We ran r²SCAN on BiIn14Sb (space group Amm2) and found that its energy above the ground-state hull is 68 meV/atom.